Calculated properties

Task: estimate the r2SCAN + T-matrix result for the point defect Pt(i) in beta-trisilicon tetranitride (neutral charge state) (remark: not checked against measurements; the change in the bonds probably reaches beyond the atoms calculated; this method makes the pure crystal's conductivity far too high).
Answer: lowest phonon scattering resonance frequency (sharp or broad) from phase-shift analysis 1.4 THz

Q: What does r2SCAN on rescaled PBEsol geometries give for an isolated 1.2 nm thick (111) slab of nickel (Ni) (No. 225) (6-layer slab at 300 K, current in the [10-1] direction) (remark: not checked against measurements)?
A: The width-normalized ballistic conductance is 23.3 G₀/nm, the conductance per unit cross-section in the ballistic limit is 1.50 ×10¹⁵ S/m², the ballistic G/A as a fraction of the bulk value is 0.884, the electrical conductivity normalized to the bulk value for the same constant relaxation time is 0.913 and the majority-spin ballistic conductance fraction G_maj/(G_maj + G_min) is 38 %.

Task: estimate the DD-PBE0 on HSE06 geometries result for the point defect Os(Ga) in gallium monophosphide (GaP) (charge 0, spin 1/2, about C3v symmetry, nucleus: P with 4 Ga at 2.36 Å, 5.88 Å from the atom with the most spin, mean of 3 alike) (remark: the isotropic part lacks core polarization).
Answer: isotropic ³¹P hyperfine coupling constant 46.7 MHz and anisotropic part of the ³¹P hyperfine tensor, (A∥ − a_iso)/2 3.60 MHz

Q: What does r2SCAN with semicore states give for an In atom (bonded to 6 O at 2.03 to 2.41 Å) in amorphous mixed oxide of indium, gallium and zinc in the atomic proportions 1:4:1 (no defects, quench #4) (remark: such values missed their lab check, which had only other elements; a learned potential made the glass)?
A: The quadrupole coupling constant C_Q of ¹¹⁵In is -277 MHz.

Task: estimate the r2SCAN on HSE06 geometries result for Co on Hf's site in HfSiO4 (I41/amd) (charge -2, spin 3/2, about Cs symmetry, nucleus: O with 1 Si at 1.60 Å and 1 Hf at 2.03 Å, 2.33 Å from the atom with the most spin, mean of 2 alike) (remark: in a test radical the isotropic part was over 25% off the all-electron value).
Answer: ¹⁷O hyperfine coupling (A_xx + A_yy + A_zz)/3 -7.02 MHz and ¹⁷O anisotropic HFCC A_aniso (A∥ = A_iso + 2A_aniso) -2.16 MHz

Task: estimate the HSE06 on r2SCAN geometries result for an In atom (bonded to 5 O; 3.41 Å from the defect) at an O vacancy holding one H (charge +1; as H on metal; the missing O was bonded to 2 In and 2 Ga; nearest metals Ga at 1.9 Å, Ga at 2.4 Å, In at 2.4 Å, In at 2.8 Å and In at 3.4 Å) in amorphous mixed oxide of indium, gallium and zinc in the atomic proportions 2:3:1 (remark: such values missed their lab check, which had only other elements; a learned potential made the glass).
Answer: quadrupole coupling constant C_Q of ¹¹⁵In 319 MHz

Q: What does HSE06-D3(BJ)//r2SCAN+rVV10 with a CCSD(T) cluster correction give for the etch step (*O)2SiF(OH) + HF(g) + H2O(g) → (*O)2SiF2 + H2O(g) + H2O(g) (HF replacing OH, with H2O as the proton's relay) on OH-terminated α-quartz SiO2(0001) (geminal silanols, 9.7 OH/nm²) (simulation cell of 1.44 nm²) (remark: r2SCAN+rVV10 missed its lab check on barriers)?
A: The ΔE‡ relative to the adsorbed reactants is 1.06 eV, the transition-state energy relative to the separated reactants is 0.16 eV, the reverse barrier from the adsorbed products is 1.11 eV and the overall energy barrier (largest increase from any state to a subsequent one, including desorption) is 1.06 eV.

Task: estimate the r2SCAN+rVV10 result for RuO4/Ge(100)-(2×1)-Cl (one Cl bonded to each dimer atom) (0.78 intact molecules per nm²) (remark: at best metastable, as a reacted form is lower in r2SCAN+rVV10; a bond of the surface opens).
Answer: E_def,surf 2.48 eV, molecular deformation energy on adsorption 2.74 eV, adsorbate-surface interaction energy E_int at the adsorbed geometry -6.09 eV, adsorption energy contribution from nonlocal vdW correlation -0.42 eV, ZPE change on adsorption 0.02 eV and ω_max of the adsorbate (harmonic) 983 cm⁻¹

Task: estimate the DFT-PBEsol result for the band of the antisymmetric C-H stretch of CH3 bonded to Si (2 modes per cell) at the reacting site before the step F* + SiMe3* → SiMe3F (earlier: SiMe3F dissociates at its bond to F) on Mo(110) with no preadsorbed species (in-plane cell area of 1.1 nm²).
Answer: average length of the stretching bonds 1.103 angstrom

Q: What does r2SCAN-D4//ωB97X-D3(BJ) give for the exchange reaction TiF4(g) + SiCl(CH3)3(g) → TiClF3(g) + SiF(CH3)3(g) (remark: not checked against measurements)?
A: The H(TS) − H(separated reactants) at 298 K on the singlet (S = 0) surface is 64.0 kJ/mol.

Q: What does RPBE on r2SCAN geometries give for an extra In atom in amorphous ZrB2 (relaxed from the largest voids, mean over sites) (remark: not checked against measurements; a learned potential made the glass)?
A: The heat of solution relative to bulk In is 2.10 eV.

Q: What does transition-state theory on RPBE with PBEsol's prefactor give for a single Mo adatom on one layer of pseudomorphic Ru on W(110) (remark: not checked against measurements; the clean slab's structure differs between functionals; the added element's arrangement is assumed; the prefactor is assumed, and may be tenfold off)?
A: The exchange frequency per pathway with a surface atom at 25 °C is 5.2 s⁻¹, the exchange frequency per pathway with a surface atom at 100 °C is 1300 s⁻¹, the exchange frequency per pathway with a surface atom at 250 °C is 660000 s⁻¹ and the exchange frequency per pathway with a surface atom at 400 °C is 2.1e+07 s⁻¹.

Task: estimate the r2SCAN ΔSCF on r2SCAN+rVV10 geometries result for a C atom (bonded to 2 H and 2 C) of intact adsorbed EtCOOH on monoclinic HfO2 (-111) surface after fluorination (18.3 × 10¹⁴ F atoms/cm²) (at a coverage of 0.76/nm²) (remark: its lab check passed, but had no case like this; the surface is metastable, as it has a lower form; a bond of the surface opens).
Answer: BE(C 1s) relative to E_vac of the surface prior to adsorption (single-line experimental calibration) 291.69 eV

Q: What does LAK on r2SCAN geometries give for a Ga atom (bonded to 4 O; 2.69 Å from the defect) at an O vacancy holding two H (charge +2; as one H on metal and a hydroxyl; the missing O was bonded to 3 Ga; nearest metals Ga at 1.8 Å, Ga at 2.0 Å, Ga at 2.2 Å, Ga at 3.1 Å and Zn at 3.6 Å) in amorphous Ga-Zn oxide (Ga:Zn = 5:1) (remark: such values missed their lab check; a learned potential made the glass)?
A: The C_Q (e²qQ/h) of ⁷¹Ga is 10.0 MHz.

Task: estimate the collision-limit rate theory on r2SCAN-D4//ωB97X-D3(BJ) result for the gas-phase ligand exchange Al(C2H5)F2 + Zn(C2H5)2 → Al(C2H5)2F + Zn(C2H5)F (remark: not checked against measurements; no saddle was found, and the real rate may be far lower; one step's saddle wasn't found in DFT).
Answer: log10 of an upper limit on the rate constant (cm³ molecule⁻¹ s⁻¹) at 100 °C in the high-pressure limit -20.1, log10 of an upper limit on the rate constant (cm³ molecule⁻¹ s⁻¹) at 200 °C in the high-pressure limit -17.8, log10 of an upper limit on the rate constant (cm³ molecule⁻¹ s⁻¹) at 300 °C in the high-pressure limit -16.3 and log10 of an upper limit on the rate constant (cm³ molecule⁻¹ s⁻¹) at 400 °C in the high-pressure limit -15.3

Task: estimate the rev-vdW-DF2//r2SCAN+rVV10 result for initially bare Ir(100), after adsorbing 3.4 O per nm² (1.18 nm² cell) (remark: r2SCAN+rVV10 missed its lab check on level shifts).
Answer: work function 6.08 eV and shift in work function (ΔΦ) caused by the surface modification 0.27 eV

Task: estimate the binary-encounter-Bethe (BEB) theory on G0W0 levels//ωB97X-D3(BJ) result for gaseous BMe2(CH2Ph) (name: (benzyl)dimethylborane) (remark: not checked against measurements).
Answer: k_iz (Maxwellian, T_e = 2 eV) 7.8e-16 m³/s, k_iz (Maxwellian, T_e = 3 eV) 5.8e-15 m³/s, k_iz (Maxwellian, T_e = 5 eV) 3.6e-14 m³/s and k_iz (Maxwellian, T_e = 10 eV) 1.8e-13 m³/s

Q: What does DFT-r2SCAN give for N on As's site at the As core of the 30° Shockley partial in GaAs (F-43m) (Burgers vector 1/6⟨112⟩, line along ⟨110⟩, glide plane (111), core structure: glide set, with its core atoms paired along the line, one defect per 16.0 Å of line) (remark: this method missed its lab check in Si)?
A: The binding energy to the dislocation in charge state 0 (positive = attractive) is 0.63 eV.

Q: What does DFT-r2SCAN give for B on Ga's site next to Cd on Ga's site in wurtzite GaN (P63mc) (charge -1, C1 symmetry, atom: the defect's B, with 4 N as neighbours)?
A: The highest single-atom vibrational wavenumber with all other atoms frozen is 713 cm⁻¹, the ν̃_E (intermediate-stiffness axis, all other atoms fixed) is 603 cm⁻¹ and the Einstein wavenumber along the softest principal axis (all other atoms fixed) is 576 cm⁻¹.

Task: estimate the DFT-r2SCAN result for the tetragonal (P42/nmc) phase of HfO2 doped with Ba on 6.25% of cation sites, with 3.12% of the O sites vacant for charge compensation (ε_xx = ε_yy = -2% referred to the polar phase's (001) plane, this phase's own lowest-energy orientation, one SQS realization, Hf30Ba2O62) (remark: the same calculation in r2SCAN+rVV10 missed its lab check; the tetragonal cell is distorted, and is tetragonal only on average).
Answer: tr(ε^S)/3 (static, relative) 26.1, mechanically clamped static dielectric constant in the film's thickness direction, with the fourfold axis in that direction 22.3, smallest principal value of ε_r^S (static) 21.8, intermediate principal static dielectric constant (strain-clamped) 28.1 and highest principal component of the static clamped-strain permittivity 28.4

Task: estimate the LAK on r2SCAN geometries result for an O atom (bonded to 3 In; 2.92 Å from the defect) at interstitial H (charge -1; as a hydroxyl; nearest metals Ga at 2.5 Å, In at 2.7 Å, In at 2.9 Å, In at 2.9 Å and In at 2.9 Å) in amorphous In-Ga-Zn oxide (In:Ga:Zn = 10:1:1) (remark: such values missed their lab check; a learned potential made the glass; metals trap two of the electrons, and in HSE06 such forms are almost never as stable as charge +1).
Answer: ¹⁷O quadrupolar coupling constant C_Q 3.38 MHz

Task: estimate the DFT-HSE06 result for the point defect N(i) in carbon (C) (No. 227) (total magnetic moment 1 μB for q = 0 and 0 μB for q = -1) (remark: such values missed their lab check).
Answer: reorganization energy in charge state 0, from the optimized geometry of charge state -1 0.06 eV, Huang–Rhys S of the final charge state 0 after a vertical transition at the geometry of charge state -1 0.65, ħΩ (charge 0, 0/-1 configuration coordinate) 92 meV, reorganization energy in charge state -1, from the optimized geometry of charge state 0 0.06 eV, Huang–Rhys S of the final charge state -1 after a vertical transition at the geometry of charge state 0 0.64 and ħΩ (charge -1, 0/-1 configuration coordinate) 91 meV

Task: estimate the rev-vdW-DF2//r2SCAN+rVV10 result for the etch step F2(g) → F (on 1 O and 2 Ti) + F (on 1 Ti), with the surface's Ti-O parted (F2 breaking its F-F bond) on bare TiO2 anatase (001) (surface area of 1.28 nm² per cell) (remark: not checked against measurements; the surface is metastable, as it has a lower form).
Answer: E(product) − E(separated reactants) -3.28 eV

Task: estimate the DFT-r2SCAN result for niobium trialuminide (NbAl3) (No. 139) (D0₂₂, isotropic in-plane tension of (110), free to relax along the normal) (remark: past the first instability in r2SCAN).
Answer: Al–Al distance for the most elongated neighbor pair under 14% biaxial strain 3.089 angstrom, Al–Al distance for the most elongated neighbor pair under 16% biaxial strain 3.143 angstrom, Al–Al distance for the most elongated neighbor pair under 18% biaxial strain 3.197 angstrom, Al–Al distance for the most elongated neighbor pair under 20% biaxial strain 3.252 angstrom, Al–Al distance for the most elongated neighbor pair under 22% biaxial strain 3.306 angstrom and Al–Al distance for the most elongated neighbor pair under 24% biaxial strain 3.360 angstrom

Q: What does LAK on r2SCAN geometries give for an O atom (bonded to 1 Ga and 3 Zn at 1.87 to 2.21 Å) in amorphous Ga-Zn oxide (Ga:Zn = 1:1) (defect-free, quenched sample 5) (remark: such values missed their lab check; a learned potential made the glass)?
A: The ¹⁷O quadrupolar coupling constant C_Q is -3.07 MHz.

Q: What does DFT-HSE06 give for a Li(Zn)-N(O) pair in zinc monoxide (ZnO) (charge -1, spin 1/2, about C3v symmetry, nucleus: N with 3 Zn at 1.92 to 1.93 Å and 1 Li at 2.32 Å, part of the defect and with the most spin)?
A: The a_iso(¹⁴N) is 27.1 MHz, the nitrogen-14 anisotropic hyperfine parameter (A∥ − a)/2 is 37.8 MHz, the ¹⁴N quadrupole coupling constant e²qQ/h is 5.37 MHz, the η_Q is 0.00, the Voronoi spin population of the atom is 0.844 electrons and the N_s↑ − N_s↓ in the atom's PAW sphere is 0.020 electrons.

Task: estimate the transition-state theory with Eckart tunneling on PBE0-D3(BJ)//ωB97X-D3(BJ) result for the gas-phase proton-transfer reaction SiF3I + HI → SiF2I2 + HF (remark: the same calculation in ωB97M-V missed its lab check on rates).
Answer: log10 rate constant (cm3 molecule-1 s-1, 100 °C, high-P limit) -36.0, log10 rate constant (cm3 molecule-1 s-1, 200 °C, high-P limit) -31.2, log10 rate constant (cm3 molecule-1 s-1, 300 °C, high-P limit) -28.0 and log10 rate constant (cm3 molecule-1 s-1, 400 °C, high-P limit) -25.8

Task: estimate the r2SCAN+rVV10 result for interstitial Li in zinc-blende InSb (F-43m).
Answer: lithium Bader net charge at a total defect charge of +1 0.88 e

Task: estimate the ωB97X-D3(BJ) result for the transition state of the gas-phase silylation Rh(EtCp)(cod) + SiH4 → Rh(SiH3)(cod) + EtCpH (singlet path, step 1 of 2; EtCpH: 1-ethylcyclopentadiene, cod: 1,5-cyclooctadiene).
Answer: imaginary frequency magnitude 221 cm⁻¹, Rh–H distance for the extra bond between the two reactants 1.70 angstrom, Rh-H Mayer bond order (extra bond between the reactants) 0.30 and Σq_Hirshfeld (atoms of reactant 1) -0.01 e

Task: estimate the DFT-r2SCAN result for an O atom (bonded to 2 In, 1 Ga and 1 Zn; 3.32 Å from the defect) at an O vacancy (charge 0; the missing O was bonded to 3 In and 1 Zn; nearest metals In at 1.7 Å, Zn at 1.8 Å, In at 2.1 Å, In at 2.6 Å and Zn at 3.5 Å) in amorphous mixed oxide of indium, gallium and zinc in the atomic proportions 2:1:2 (remark: not checked against measurements; a learned potential made the glass; with the core hole its sign may differ).
Answer: O 1s XPS binding energy shift (initial-state approximation) referenced to the mean of all O sites in the defect-free film -0.45 eV and O 1s binding energy shift without final-state effects, relative to the same atom in the absence of the defect -0.09 eV

Task: estimate the r2SCAN+rVV10 result for the reaction H2O → OH* + H* (dissociative adsorption) on bare Pd(111) facet (A = 1.05 nm² per surface cell) (remark: this method missed its lab check on barriers; r2SCAN+rVV10's magnetism here may be an artefact).
Answer: forward reaction barrier from the adsorbed state 1.19 eV, transition-state energy relative to the separated reactants 0.67 eV and E_a,rev 0.81 eV

Q: What does r2SCAN+rVV10 give for non-polar orthorhombic (Pbcn) Hf0.5Zr0.5O2 with Ca on 3.12% of the cation sites and Ta on 6.25% of the cation sites (stress-free, one quasi-random Zr15Hf14Ta2CaO64 cell)?
A: The Ta effective coordination number is 5.7, the mean Ta bond length is 1.991 angstrom, the Hf effective coordination number is 5.8, the mean Hf bond length is 2.079 angstrom, the Zr effective coordination number is 5.7 and the mean Zr bond length is 2.093 angstrom.